{"formula": "Ti2CN", "sg": "I41/amd", "case": "Pd migration by the vacancy mechanism, an ordered alloy, on Ti's site, paired with a vacancy of Ti", "xc": "PBEsol on r2SCAN geometries", "remark": "not checked against measurements; activation energies built on it missed their lab check", "E_m (3D) [eV]": 3.82, "E_saddle,max (solute hops) − E_min (solute–vacancy pair) [eV]": 1.71}
{"formula": "amorphous InGaZnO_x (In/Ga/Zn molar ratio 3/1/2)", "case": "O atom (bonded to 1 In, 1 Ga and 1 Zn; 2.86 Å from the defect) at an O vacancy (charge +2; the missing O was bonded to 1 In, 2 Ga and 1 Zn; nearest metals Zn at 2.2 Å, Ga at 2.3 Å, Ga at 2.4 Å, In at 2.5 Å and Zn at 3.4 Å)", "xc": "DFT (r2SCAN)", "remark": "such values missed their lab check; a learned potential made the glass", "¹⁷O quadrupolar coupling constant C_Q [MHz]": 4.96, "electric-field-gradient (EFG) asymmetry η": 0.54}
{"formula": "gas-phase N2H4 activation by RuH2(PF3)3 through oxidative addition to yield RuH2(NH2)2(PF3)3", "xc": "ωB97X-D3(BJ)", "Hirshfeld partial charge on the Ru atom of the first reactant [e]": 0.06, "bond length r(N–N) for the reacting bond of reactant 2 [angstrom]": 1.42, "Mayer bond order for the N-N bond of the second reactant that undergoes reaction": 1.08, "Hirshfeld charge of the reacting N atom in the second reactant [e]": -0.23}
{"formula": "TiN(111) with NH adsorbed at 100% of the lattice positions that the next N atoms would occupy", "case": "N atom (in C7H13N2Ti; bonded to 2 H and Ti; accepting an H bond from N, donating an H bond to N) of the adsorbed product of the step N-Ti(C5H5)(NMe2)2* + NH3 → N-Ti(C5H5)(NH2)(NMe2)* + HNMe2 (earlier: TiCp(NMe2)3 binds at N-H and loses NMe2 as HNMe2), adsorption density 1.08 nm⁻²", "xc": "r2SCAN ΔSCF on r2SCAN+rVV10 geometries", "remark": "its lab check passed, but had no case like this; an idealized termination; the product may have lower forms", "N 1s core-level shift excluding final-state screening, relative to the same line of the substrate [eV]": -0.34}
{"formula": "an O vacancy with added 2 F near the interface of monoclinic HfO2(001) on amorphous SiO2", "case": "6.2 Å into the amorphous SiO2 from interface 1", "xc": "hybrid DFT (HSE06)", "remark": "one site in one model; includes a wider rearrangement of the stack; not checked against measurements", "binding energy (positive if bound) relative to 2 separate atoms of interstitial F 4.7 Å into the amorphous SiO2 (Fermi level at the VBM of monoclinic HfO2) [eV]": 4.13, "binding energy (positive if bound) relative to 2 separate atoms of interstitial F 4.7 Å into the amorphous SiO2 (Fermi level at mid-gap of monoclinic HfO2) [eV]": 4.13}
{"formula": "amorphous InGaZnO_x (In/Ga/Zn molar ratio 4/1/1)", "case": "In atom (neighbours O at 2.03, 2.09, 2.10, 2.20 and 2.27 Å; nearest metal Zn at 3.08 Å; 2.49 Å from the defect) at interstitial H (charge +1; as a hydroxyl; nearest metals In at 2.5 Å, In at 2.5 Å, In at 2.8 Å, In at 3.0 Å and In at 3.3 Å)", "xc": "LAK ΔSCF on r2SCAN geometries", "remark": "not checked against measurements; a learned potential made the glass; without the cell's charged background, about 0.2 eV higher per unit of positive charge", "In 3d binding energy relative to the average for indium in the defect-free film [eV]": 0.31}
{"formula": "Te-doped BAs (F-43m, 6.25% of As sites substituted, 2.3×10²¹ cm⁻³)", "case": "periodic charge-neutral doping, pristine r2SCAN lattice constants, SOC not included", "xc": "TASK on r2SCAN geometries", "remark": "not checked against measurements", "host-core-aligned shift of the valence band maximum (VBM) with doping [eV]": -0.101, "Bloch spectral weight of the VB edge [%]": 99, "Te character of the VBM [%]": 4.5, "doping-induced conduction band edge shift (aligned at the host cores) [eV]": -0.190, "spectral weight P_Km(k) of the conduction band edge state [%]": 99, "Te character at the bottom of the conduction band [%]": 9.3}
{"formula": "the reaction Al(N(CH3)2)I2* → Al(N(CH3)2)I* + I* on Al/Cu-terminated θ-CuAl2(101)", "xc": "harmonic transition-state theory on optB88-vdW//rev-vdW-DF2", "remark": "the same calculation in rev-vdW-DF2 missed its lab check on barriers", "log10 of the forward rate constant in s⁻¹ at 200 °C": 10.8, "log10 of the forward rate constant in s⁻¹ at 300 °C": 11.2, "log10 of the forward rate constant in s⁻¹ at 400 °C": 11.4, "log10 of the site-normalized backward rate constant in s⁻¹ at unit coverages, 300 °C": 11.7, "log10 of the reactive uptake coefficient per gas-surface collision at T = 300 °C": 0.0}
{"formula": "bcc W symmetric tilt Σ9 (221)/[1-10] GB with Cl solute", "case": "areal solute density 1/0.90 nm⁻²", "xc": "DFT (PBEsol)", "remark": "only its sign in r2SCAN was checked against measurements", "Rice-Wang strengthening energy per solute atom (positive = strengthening, negative = embrittling), solute left at its as-cleaved site [eV]": -3.36}
{"formula": "the reaction CHCC* → CCC* + H* on Co/Si-terminated CoSi2(110)", "xc": "optB88-vdW//rev-vdW-DF2", "remark": "not checked against measurements", "reaction energy for separately adsorbed reactants and products [eV]": 0.88}
{"formula": "Mg3CdTe4", "sg": "P-43m", "case": "interstitial N, an ordered alloy", "xc": "r2SCAN+rVV10", "remark": "the spin is unsure; a lower state may be missing", "unpaired electron count at charge +1": 2, "unpaired electron count at charge 0": 1, "unpaired electron count at charge -1": 0.0, "unpaired electron count at charge -3": 0.0, "m_loc(N), q = +1, PAW-sphere projection [μ_B]": 0.56, "m_loc(N), q = 0, PAW-sphere projection [μ_B]": 0.45}
{"formula": "amorphous Ga2O3", "case": "Ga atom (bonded to 5 O; 3.61 Å from the defect) at an O vacancy holding one H (charge -1; as H on metal; the missing O was bonded to 3 Ga; nearest metals Ga at 1.7 Å, Ga at 1.9 Å, Ga at 2.1 Å, Ga at 3.1 Å and Ga at 3.3 Å)", "xc": "LAK on r2SCAN geometries", "remark": "such values missed their lab check; a learned potential made the glass; metals trap two of the electrons; includes a lasting rearrangement of the glass", "⁷¹Ga quadrupolar coupling constant C_Q [MHz]": -14.4}
{"formula": "amorphous InGaZnO4 surface with OH at an areal density of 6.9 nm⁻²", "case": "surface O atom (bonded to 2 Ga, and to Sn of the adsorbate; 1.6 Å below the adsorbate-free surface's top heavy atom) beside the adsorbed product of the step O-Sn(NMe2)3* + H2O → O-Sn(NMe2)2(OH)* + HNMe2 (earlier: Sn(NMe2)4 binds at O-H and loses NMe2 as HNMe2), adsorption density 0.86 nm⁻²", "xc": "r2SCAN on r2SCAN+rVV10 geometries", "remark": "one small patch, and a learned potential made the glass; the surface is metastable, as it has a lower form; the product may have lower forms", "ground-state QTAIM charge of O [e]": -1.29, "final-state partial charge on O from Bader analysis, including the charge of the core hole [e]": -0.79}
{"formula": "GaF3 (01-12) with one GaF3 unit added", "case": "ligand transfer F* + SiCl2(CH3)2 → Cl* + SiFCl(CH3)2, which hands Cl to the added Ga atom (originally bonded to 6 F), periodic surface cell, 2.01 nm² in area", "xc": "ωB97M-V//r2SCAN+rVV10", "remark": "r2SCAN+rVV10 missed its lab check on barriers; a bond has opened before the start, over an unknown barrier; a higher saddle may lie on the way; a more strongly bound state lies off this path; includes a rearrangement after desorption; the barrier may be largely the molecule's release from another site", "overall barrier including desorption (largest rise from any state to a later one) [eV]": 1.22}
{"formula": "amorphous In-Ga-Zn oxide (In:Ga:Zn = 2:3:1)", "case": "O atom (bonded to 2 Ga and 1 Zn; 3.56 Å from the defect) at an O vacancy holding one H (charge +1; as H on metal; the missing O was bonded to 2 Ga and 1 Zn; nearest metals Ga at 1.7 Å, Zn at 2.2 Å, Ga at 2.2 Å, Zn at 2.8 Å and Ga at 3.2 Å)", "xc": "HSE06 on r2SCAN geometries", "remark": "such values missed their lab check; a learned potential made the glass; includes a lasting rearrangement of the glass", "¹⁷O quadrupolar coupling constant C_Q [MHz]": 5.53}
{"formula": "reaction MoCp2Cl2* → MoCp2Cl* + Cl* on Mo(110) precovered with 3.4 C2H5 per nm²", "case": "slab area 1.75 × 10⁻¹⁴ cm² per cell", "xc": "rev-vdW-DF2", "remark": "this method missed its lab check on clean surfaces' barriers; an adsorbed state may be short-lived; it may split as it lands", "activation barrier relative to the adsorbed reactant [eV]": 0.25}
{"formula": "Ga-Zn-O in the amorphous phase (Ga:Zn at. ratio 1:2)", "case": "O atom (of a hydroxyl; neighbours Zn at 1.93 Å (which has 4 O), Zn at 2.01 Å (4 O); H at 0.970 Å; 0.97 Å from the defect) at interstitial H (charge +1; as a hydroxyl; nearest metals Zn at 2.5 Å, Zn at 2.7 Å, Zn at 2.8 Å, Ga at 2.8 Å and Ga at 3.1 Å), 1 eV smearing, energy calibration from the experimental ZnO peak position", "xc": "LAK with a full core hole on r2SCAN geometries", "remark": "not checked against measurements; a learned potential made the glass; includes a lasting rearrangement of the glass", "X-ray absorption cross-section σ at O K-edge peak 1 of 2 [Mb]": 1.24, "maximum cross-section σ_max of O K-edge absorption peak 2 of 2 [Mb]": 0.40}
{"formula": "ligand detachment step from Ru(C6H6)(chd)* to chd* + Ru(C6H6)* at the Ru(10-11) surface", "case": "chd: 1,3-cyclohexadiene", "xc": "RPBE//rev-vdW-DF2", "remark": "this method puts whole depositions too far uphill; an adsorbate's ring lies on the surface, and has nearly left its metal", "reaction energy for separately adsorbed reactants and products [eV]": -1.51}
{"formula": "one additional N atom incorporated in an amorphous Ti37Al27C36 matrix", "case": "in one cell, at the highest saddle of the easiest endless path, with nearby atoms Al 1.81, Al 1.85, Al 1.93, Ti 2.41 Å away, without zero-point energy", "xc": "DFT (r2SCAN)", "remark": "not checked against measurements; a most stable site has a host atom moved to another place, and a lower one may have been missed; for H in metallic glasses such barriers are mostly above the measured ones; a learned potential made the glass", "diffusion activation energy [eV]": 1.60}
{"formula": "amorphous In-Ga-Zn oxide (In:Ga:Zn = 1:1:2)", "case": "Zn atom (bonded to 4 O at 1.95 to 2.03 Å), defect-free, quenched sample 8", "xc": "DFT (r2SCAN)", "remark": "such values missed their lab check; a learned potential made the glass", "nuclear quadrupole coupling constant C_Q of ⁶⁷Zn [MHz]": -12.2, "electric-field-gradient (EFG) asymmetry η": 0.73}
{"formula": "lone Pt adatom on 1.5% biaxially compressed Cu(100)", "xc": "r2SCAN+rVV10", "remark": "not checked against measurements", "hopping barrier along the easiest diffusion direction [eV]": 0.964, "E_a for exchange with a surface atom [eV]": 0.973}
{"formula": "adlayer of tmeda on Al-terminated NiAl(100)", "case": "1.49 nm² cell, tmeda: tetramethylethylenediamine", "xc": "rev-vdW-DF2", "remark": "not checked against measurements; at best metastable in rev-vdW-DF2; a forced packing, past saturation", "ΔE_ads per adsorbate (mean, 3.3 nm^-2, negative = exothermic) [eV]": -0.78}
{"formula": "clean (101) face of TiO2 in the anatase structure", "case": "N atom (bonded to 2 H and C, and to Ti of the surface) of intact adsorbed aniline, adsorption density 0.86 nm⁻²", "xc": "r2SCAN on r2SCAN+rVV10 geometries", "ground-state QTAIM charge of N [e]": -1.30, "final-state partial charge on N from Bader analysis, including the charge of the core hole [e]": -1.28, "number of electrons gained by the adsorbate on core-hole formation from Bader analysis, which overestimates the charge transfer": 0.15}
{"formula": "amorphous SiO2 with an areal OH density of 4.1 groups/nm²", "case": "reaction O-H* + O-Ni(acac)* → (O)2Ni* + Hacac (later ligand exchange; following O-H* + Ni(acac)2 → O-Ni(acac)* + Hacac; the grafted Ni is bonded to one O, one OH and one Si of the surface), slab model with a 1.45 nm² lateral cell", "xc": "HSE06-D3(BJ)//r2SCAN+rVV10", "remark": "not checked against measurements; a second program differs on some of this step's energies; a structure isn't fully relaxed; its electronic state is in doubt; one patch of a glass that a learned potential made", "E_rxn to fully separated products [eV]": 2.80, "E_des (product) [eV]": 1.93}
{"formula": "gas-phase protolysis Pt(CH3)3Cp + HCOOH → Pt(HCOO)(CH3)2Cp + CH4", "xc": "ωB97X-D3(BJ)", "reaction entropy change ΔS at 298 K and a pressure of 1 bar [J/(mol K)]": -46.0}
{"formula": "dimer-reconstructed Si(100)-(2×1) surface with each dimer atom capped by one F", "case": "etch step (*Si)SiF3 + Br(g) → *Si• + SiBrF3(g) (Br• breaking the last Si-Si back bond; once the site has reacted with 2 F2), periodic surface cell, 1.18 nm² in area", "xc": "transition-state theory on rev-vdW-DF2//r2SCAN+rVV10", "remark": "r2SCAN+rVV10 missed its lab check on barriers; a barrierless path may exist; semilocal DFT tends to lower or remove radicals' barriers; without the halogen atom's spin-orbit coupling", "lg(r/s⁻¹) per free surface site at 25 °C, starting from the gas at a pressure of 1 Torr": 3.5, "lg(r/s⁻¹) per free surface site at 250 °C, starting from the gas at a pressure of 1 Torr": 3.7, "lg(r/s⁻¹) per free surface site at 600 °C, starting from the gas at a pressure of 1 Torr": 3.8}
{"formula": "F/a-HfO2 at 6.7 F atoms nm⁻²", "case": "C atom (bonded to 2 O) of intact adsorbed CO2, adsorption density 0.84 nm⁻²", "xc": "HSE06 ΔSCF on r2SCAN+rVV10 geometries", "remark": "not checked against measurements; one small patch, and a learned potential made the glass; the surface is metastable, as it has a lower form; a bond of the surface opens; less sure, as electrons probably drifted into a level that the hole pulls down", "C 1s core-level shift with respect to C bound to 2 O atoms in gaseous CO2 [eV]": -0.37}
{"formula": "monoclinic ZrO2", "case": "titanium substituting for zirconium (Ti_Zr), total spin moment of 1 μB in the -1 charge state and 2 μB in the -2 charge state", "xc": "hybrid DFT (HSE06)", "remark": "the host also self-traps holes; such energies were too low in their lab check", "E_em for hole capture at q = -2 (vertical, if radiative) [eV]": 4.27}
{"formula": "alpha-Al2O3", "case": "gallium–hydrogen complex (Ga_Al–H_i), charge 0, spin 1/2, about C3 symmetry, nucleus: Al with 6 O at 1.85 to 1.98 Å, 3.67 Å from the atom with the most spin, mean of 3 alike, the higher in isotropic coupling's size of 2 such", "xc": "hybrid DFT (HSE06)", "remark": "this charge is never the stable one; the isotropic part lacks core polarization", "smallest-magnitude principal component of A(²⁷Al) [MHz]": 4.13, "²⁷Al principal hyperfine constant A_ii (middle in magnitude) [MHz]": 4.31, "principal ²⁷Al hyperfine coupling of largest magnitude [MHz]": 6.19}
{"formula": "amorphous InGaZnO_x (In/Ga/Zn molar ratio 3/2/1)", "case": "O atom (neighbours Ga at 2.02 Å (which has 5 O), In at 2.09 Å (5 O), In at 2.12 Å (4 O), In at 2.35 Å (6 O)), quenched sample no. 5, free of defects", "xc": "LAK ΔSCF on r2SCAN geometries", "remark": "not checked against measurements; a learned potential made the glass", "O 1s binding energy relative to the average for oxygen in the defect-free film [eV]": -0.11}
{"formula": "bilayer MoSSe at the midpoint between AbA/BcB and AbA/CaC stacking (bottom layer S-Mo-Se, top layer Se-Mo-S, read upward)", "case": "P_⊥ = 8 GPa, sites bottom → top, anions uppercase", "xc": "DFT (LDA)", "remark": "not checked against measurements", "H − H(AbA BcB) [meV per unit cell]": 70.23, "interlayer separation measured between the facing planes of atoms [angstrom]": 2.733}
{"formula": "(0001) surface of β-Si3N4 terminated by NH2 (6.0 nm⁻²) and NH (6.0 nm⁻²)", "case": "etch step (*N)2(*NH)Ge(NH2) + HCl(g) → (*N)2(*NH)GeCl + NH3(g) (HCl replacing NH2; Ge in place of the reacting Si atom), simulation box with 1.50 nm² in-plane area", "xc": "r2SCAN+rVV10", "remark": "not checked against measurements", "reaction energy from separated reactants to separated products [eV]": -0.67, "reaction energy before product desorption (relative to isolated reactants) [eV]": -0.95, "energy required to desorb the volatile reaction product [eV]": 0.28}